Simulation summary

1. alpha-quartz silica in #154, O_i center, charge +1, spin 1/2, about C1 symmetry, nucleus: O with 2 Si at 1.58 to 1.64 Å, 3.59 Å from the atom with the most spin: PBEsol on HSE06 geometries isotropic ¹⁷O HFCC -0.41 MHz, anisotropic ¹⁷O hyperfine coupling constant b (A∥ = a + 2b) -6.61 MHz, oxygen-17 quadrupole coupling constant (QCC) -4.88 MHz, ∫(ρ↑ − ρ↓) dV over the atom's Voronoi cell 0.037 electrons
2. NH2 adsorbed on Si(110), with one H on each top Si atom, coverage 0.80 per nm², intact: rev-vdW-DF2//r²SCAN+rVV10 (remark: not checked against measurements; at best metastable, as a reacted form is lower in r2SCAN+rVV10; a bond of the surface opens) ΔE_ads (negative means binding) -1.53 eV
3. single O atom inserted into amorphous W4N, in one simulation cell, at the energetically most favorable site, 2.08, 2.09, 2.14 and 2.14 Å from neighboring W atoms: DFT-r2SCAN (remark: a most stable site has a host atom moved to another place, and a lower one may have been missed; a learned potential made the glass) partial charge on oxygen from Bader analysis -1.17 e, estimated oxygen partial volume v_O 1.9 Å^3, maximum atomic displacement in the host (occurring for N) 2.69 Å
4. dissociation of adsorbed SiFI2 into adsorbed SiI2 and F on the Co/Si-terminated CoSi(100) surface: rev-vdW-DF2 transition-state F–Si bond length for the bond being broken 2.50 Å, magnitude of the TS imaginary frequency with the slab atoms held fixed 179 1/cm, net charge on the adsorbate at the saddle point (Bader partitioning) -0.49 e, ΔE_ZPE‡ for the forward reaction -0.04 eV
5. TiN(100) (clean surface), reaction Ru(EtCp)(dmpd) → Ru(EtCp)* + dmpd* (Ru(EtCp)(dmpd) = (2,4-dimethylpentadienyl)(ethylcyclopentadienyl)ruthenium), surface cell area 1.16 nm²: RPBE//r²SCAN+rVV10 (remark: r2SCAN+rVV10 missed its lab check on barriers; a higher saddle may lie on the way; crowded by its periodic images) transition-state energy relative to the separated reactants 2.89 eV
6. gas-phase conversion of Pt(CH2CHCH2)2 to Pt(CH2CHCH2)(HCOO) via protonolysis by HCOOH with release of CH3CHCH2: transition-state theory with Eckart tunneling on PBE0-D3(BJ)//ωB97X-D3(BJ) (remark: the same calculation in ωB97M-V missed its lab check on rates; part of the path wasn't followed, so the barrier may be higher) log10(k∞/cm³ molecule⁻¹ s⁻¹) at 100 °C -20.5, log10(k∞/cm³ molecule⁻¹ s⁻¹) at 200 °C -19.3, log10(k∞/cm³ molecule⁻¹ s⁻¹) at 300 °C -18.4, log10(k∞/cm³ molecule⁻¹ s⁻¹) at 400 °C -17.8
7. polar tetragonal (P4mm) PbTiO3(001) slab between the (001) faces of two short-circuited platinum electrodes, 17 cation planes thick, ending in PbO, fcc Pt strained to fit the film, abrupt single-domain model, with Ca in place of all the outermost cations at its top interface, polarized toward the top interface: RPBE on r²SCAN+rVV10 geometries (remark: not checked against measurements; carriers spilled into the film in r2SCAN+rVV10, so barriers and fields reflect a pinned band edge, not the interface) out-of-plane electric field in the film (negative when opposite to the polarization) -3.9 MV/cm
8. amorphous InGaZnO4 (cooled at 270 K/ps), In atom (bonded to 5 O; 3.42 Å from the defect) at interstitial H (charge -1; as a hydroxyl; nearest metals Ga at 2.2 Å, In at 2.6 Å, In at 2.6 Å, Zn at 2.9 Å and In at 3.4 Å): DFT-r2SCAN (remark: not checked against measurements; a learned potential made the glass; it may ionize in a larger cell; metals trap two of the electrons, and in HSE06 such forms are almost never as stable as charge +1; without the cell's charged background, about 0.2 eV higher per unit of positive charge; with the core hole its sign may differ) initial-state chemical shift of the In 1s binding energy from its mean in the defect-free film 0.04 eV, initial-state In 1s core-level shift (CLS) from the same atom's binding energy in the pristine structure 0.03 eV
9. beta-silicon nitride in #176, C_Si center, charge state -2, off-center C, free-carrier scattering neglected, defect concentration 1×10²⁰ cm⁻³, directionally averaged: HSE06 (partly with r²SCAN force constants) + T-matrix and Boltzmann transport (remark: the same calculation in r2SCAN missed its lab check on dopants that give free carriers; the defect's scattering is probably a little low; this method makes the pure crystal's conductivity far too high) lattice thermal conductivity at 300 K with defect scattering from force-constant changes only 110 W/mK
10. gaseous MgCl(OiPr), name: chloro(isopropoxo)magnesium: binary-encounter-Bethe (BEB) theory on Hartree-Fock orbitals with an ωB97M-V threshold (remark: not checked against measurements) maximum total EI cross section 15.5 Å², electron ionization (EI) cross-section peak energy 73 eV
11. the reaction MoO(NH)(OH)Cl2* → MoO(OH)Cl2* + NH* on Mo/N-terminated β-Mo2N(001): RPBE//rev-vdW-DF2 (remark: this method puts whole depositions too far uphill) reaction energy with each species adsorbed separately -0.48 eV
12. t-HfO2 (space group P42/nmc) with 6.25% Al on cation sites, 1.56% compensating V_O and 1.56% uncompensated V_O, each per O site, fully relaxed Hf30Al2O62 supercell, one special quasi-random structure: r²SCAN+rVV10 (remark: the tetragonal cell is distorted, and is tetragonal only on average) cell volume normalized per cation site 32.77 Å^3
13. dissociative attachment of a free electron to an isolated MgCl molecule producing Mg and Cl⁻: B2GP-PLYP-D3(BJ)//ωB97X-D3(BJ) (remark: not checked against measurements) 0 K thermochemical threshold energy -0.27 eV
14. Si–Si bond scission in Si(OH)3-SiH3 (Si cluster model) by aqueous HF in the presence of HCl, 3 more waters included explicitly, 1 mol dm⁻³ etchant with its components already associated, proceeds associatively: PBE0-D3(BJ)/SMD//B3LYP-D4 (remark: this method missed its lab check) activation free energy at 25 °C (largest rise from the reactants or any earlier minimum) 95.7 kJ/mol, decadic logarithm of the Eyring–Polanyi rate per bond in s⁻¹ at 25 °C with the pre-formed etchant complex at 1 mol dm⁻³ -4.0
15. ferroelectric Pca2_1 Hf0.5Zr0.5O2(111) film sandwiched between Ti(0001) electrodes under short-circuit conditions, single-domain ordered-alloy slab with 6 cation planes, hexagonal close-packed titanium strained to match it, abrupt contacts, P = 0 for cubic fluorite: TASK on r²SCAN+rVV10 geometries (remark: the same calculation in HSE06 missed its lab check; the electrode is strained by up to 7.9%; an electrode reconstructed) n-type SBH (polarization away from the interface) 1.23 eV, electron Schottky barrier height with polarization pointing toward the interface 1.41 eV, p-type Schottky barrier with polarisation pointing away from the interface 4.07 eV, EF − EV at the interface that the polarisation points towards 3.89 eV
16. hydroxylated α-Al2O3(0001) (15.3 bridging OH/nm²), C atom (in a molecule with no bond to the surface; bonded to O and 2 C; one of 2 alike) of intact adsorbed acetylacetone (enol), adsorbate coverage of 0.73 per nm²: r²SCAN ΔSCF on r²SCAN+rVV10 geometries (remark: less sure, as electrons probably drifted into a level that the hole pulls down) C 1s core-electron binding energy (CEBE) from the adsorbate-free substrate's vacuum level on a scale anchored to one measured line 291.96 eV
17. Si36F8O68 model of FSG (SiOF) containing 7 atom % F, reaction Si-O + H2 → Si-H + H-O of one molecule with one Si-O bond, at one 1.62 Å bond picked for a low transition state, with the attacked Si bonded to 1 F and 3 O, and the leaving O to 2 Si at an angle of 135° to the bond, with the molecule beside it, before it reacts: r²SCAN+rVV10 (remark: the glass is a bond-switching model) Si–O distance for the scissile bond (attacked to departing atom) 1.62 Å, distance from the molecule-derived attacking H to the attacked Si site 4.44 Å, interatomic distance between the reacting molecule's attacking H and the migrating H 0.75 Å, d(O_leaving–H_transferred) 4.44 Å
18. near-interface Si dangling bond with two Si and one Ge back-bonds at SiO2 on Si-strained Si0.5Ge0.5(001), 0.8 Å into the Si0.5Ge0.5 from interface 2, total charge 0, reaction: Si• + H2O → Si-OH + H: r²SCAN + transition-state theory with a kT/h prefactor (remark: one path at one site in one model; the released atom ends up bonded, not free; not checked against measurements) log10 kf (kf in s⁻¹, ZPE-corrected) at 125 °C 2.6, log10 kf (kf in s⁻¹, ZPE-corrected) at 400 °C 7.1, log10 of the backward rate constant in s⁻¹, including ZPE correction, at 125 °C -6.6, log10 of the backward rate constant in s⁻¹, including ZPE correction, at 400 °C 1.6
19. amorphous TiO2 with 4.1 OH per nm², aniline adsorbed, 1.46 nm² cell: r²SCAN+rVV10 (remark: one patch of a glass that a learned potential made) minimum N(molecule)–Ti(surface) distance 2.33 Å, net charge of the adsorbed molecule by Bader charge analysis 0.12 e
20. rhombohedral HfO2 (111) slab model (space group R3, No. 146, 5 cation layers, no substrate), indexed on a 5.1 × 5.1 × 5.1 Å cell, at +1.5% biaxial strain, bare, faces named by its polarization as cut: one-shot HSE06 on r²SCAN+rVV10 orbitals and geometries (remark: not checked against measurements) bulk energy change from the unstrained monoclinic (P21/c) phase to the parent crystal at the slab's strain 224.7 meV per cation
21. Cl replacing Mo at the (112)[1-10] STGB in C11b MoSi2, 0.82 nm² per solute atom: DFT-PBEsol (remark: not checked against measurements; the solute relaxes over 1 Å off that site) minimum segregation energy over all sites, relative to a substitutional site in bulk MoSi2 (negative if bound) -1.95 eV
22. gaseous ZnMe(NSi2H6), name: (disilylamido)(methyl)zinc: B2GP-PLYP-D3(BJ)//ωB97X-D3(BJ) (remark: not checked against measurements) first vertical ionization energy 9.28 eV, AIE 8.73 eV, electron affinity (adiabatic) 0.10 eV, vertical detachment energy (VDE) of the anion 1.32 eV
23. Sn_Ga+H near the a-SiO2/a-InGaZnO4 interface (model 2), in the amorphous InGaZnO4, 2.5 Å away from interface 1: DFT-r2SCAN (remark: one site in one model; this method missed its lab check) O–H bond length in charge state +2 0.991 Å, harmonic-approximation O-H stretch wavenumber ν̃ at q = +2 3211 1/cm, anharmonic O-H stretch wavenumber, charge state +2 2859 1/cm, harmonic O-D stretch wavenumber at charge state +2 2337 1/cm, anharmonic O-D stretch wavenumber at charge state +2 2155 1/cm
24. gas-phase dissociation InCl2(NSi2H6)⁺ → InCl2 + NSi2H6⁺ (rearranged): ωB97M-V//ωB97X-D3(BJ) (remark: not checked against measurements; the ion is at best metastable) dissociation energy at 0 K -0.19 eV
25. gas-phase ligand-exchange reaction ZnCl2 + Si2H6 → ZnHCl + SiH3SiH2Cl: PW6B95-D3(BJ)//ωB97X-D3(BJ) (remark: not checked against measurements) 298 K activation enthalpy for the singlet channel measured from the separated-reactant asymptote 81.5 kJ/mol
26. the gas-phase ligand exchange TiCl4 + Al(CH3)3 → Ti(CH3)Cl3 + Al(CH3)2Cl: ωB97X-D3(BJ) singlet TS entropy with respect to the isolated reactants (step 2 of 2, 298 K, 1 bar) -171.2 J/(mol K), ΔZPE‡ relative to separated reactants (singlet path, step 2 of 2) 5.4 kJ/mol
27. MoCl5-treated amorphous Ta2O5 (4.7 OH/nm², bearing MoCl4* and Cl*, with one O transferred from the surface to Mo in the optimized geometry), reaction MoOCl4* + H2 → MoHCl4(OH)*, surface cell area 1.27 nm²: r²SCAN+rVV10 (remark: one patch of a glass that a learned potential made; the precursor's own reaction is doubtful; the reference surface relaxed to a lower form; the slab has a lower form) H–O bond length of the newly formed bond in the product 0.97 Å, Mo–H bond length of the newly formed bond in the product 1.66 Å
28. W(110) (clean surface), reaction MoCl5 → MoCl5* (between the inhibitors) at a full inhibitor layer of iodoethane (bound by EtI → C2H4* + I* + ½ H2; 2.7 per nm²), surface cell area 1.48 nm²: optB88-vdW//r²SCAN+rVV10 (remark: not checked against measurements; the inhibitors move aside, over an unknown barrier; the top may be a constrained point on the way into the layer) transition-state energy relative to the separated reactants -1.40 eV
29. Mo3/Si0.5Ge0.5(100)-(2×1):H (one H per surface dimer atom), energetically lowest form found, including reactive binding to the surface: r²SCAN+rVV10 (remark: this method missed its lab check; an atom lies within the surface; includes the cost of raising sunken adatoms to the surface; it reacts with the surface, and a lower structure may well be missing) binding energy per atom relative to isolated adatoms (positive = bound) 1.51 eV
30. amorphous indium zinc oxide with an atomic In:Zn ratio of 1:2, O atom (bonded to 1 In and 3 Zn; 2.64 Å from the defect) at interstitial H (charge +1; as a hydroxyl; nearest metals Zn at 2.5 Å, In at 2.5 Å, In at 2.7 Å, In at 2.7 Å and In at 2.8 Å): DFT-r2SCAN (remark: not checked against measurements; a learned potential made the glass; without the cell's charged background, about 0.2 eV higher per unit of positive charge; with the core hole its sign may differ) initial-state chemical shift of the O 1s binding energy from its mean in the defect-free film 0.27 eV, initial-state O 1s core-level shift (CLS) from the same atom's binding energy in the pristine structure 0.07 eV
31. perovskite SrTiO3 with 1 In for Ti and 1 F for O in 4 formula units, lowest arrangement found, stress-free, space group P1, pseudocubic axes a ≤ b ≤ c: r²SCAN+rVV10 (remark: not checked against measurements; omits the quantum motion that keeps real SrTiO3 non-polar; includes local shifts around the defects) avg. Ti polar shift ∥ a 0.014 Å, average polar shift of Ti in the b direction 0.001 Å, average polar displacement of Ti along c 0.066 Å
32. Mo(110) (clean surface), reaction MoO2Br2 → MoBr* + O* + O* + Br* (in which further bonds part too), lateral cell area 1.12 nm², under 10 Pa of gas: transition-state theory on optB88-vdW//r²SCAN+rVV10 (remark: r2SCAN+rVV10 missed its lab check on sticking probabilities; an upper limit; no saddle was found; other bonds change too; the adsorbed molecule has a nearly broken bond) log10 of the site-normalised net rate (s⁻¹) at 150 °C, parallel reactions not considered 4.2, log10 of the site-normalised net rate (s⁻¹) at 250 °C, parallel reactions not considered 4.1, log10 of the site-normalised net rate (s⁻¹) at 350 °C, parallel reactions not considered 4.1, log10 of the site-normalised net rate (s⁻¹) at 450 °C, parallel reactions not considered 4.1